Calculated properties

We ran optB88-vdW//rev-vdW-DF2 on decomposition of adsorbed CH₃C(O)₂CHC(CH₃)O to adsorbed CH₃C(CH)O and adsorbed CH₃C(O)O on the Ni(111) surface (remark: not checked against measurements) and found that its reaction energy E_rxn, non-interacting separate adsorbates is -1.17 eV.